Simulation summary

crystal & space group & theory & lowest optical phonon at the zone centre (negative if imaginary) [cm⁻¹] \\
\hline
monoclinic Ga2B2N3As & #8 & PET-OMat-S (machine-learned potential) & -200.0 \\